Within ωB97M-V//r2SCAN+rVV10 with a CCSD(T) cluster correction, the reaction O-H* + O-AlMeCl* → (O)2AlCl* + CH4 (later ligand exchange; following O-H* + AlMe2Cl → O-AlMeCl* + CH4; the grafted Al is bonded to one O and one OH of the surface) on amorphous SiO₂ surface bearing 4.1 OH groups per nm² (1.45 nm² surface cell) (remark: r2SCAN+rVV10 missed its lab check on barriers; one patch of a glass that a learned potential made) is found to have an activation energy of 1.46 eV and an activation energy of the reverse reaction starting from the adsorbed products of 1.70 eV.
Within r2SCAN+rVV10, the reaction SiHCl(g) + H* → SiH2Cl* (insertion in a surface bond) at a surface Si atom at a step's edge on Si(001)-(2×1):H with non-rebonded SB steps (4.73 nm² surface cell) (remark: not checked against measurements) is found to have an activation energy from the adsorbed state of 0.15 eV, a relative energy of the transition state (zero = separated reactants) of -0.67 eV and a barrier for the reverse reaction of 1.74 eV.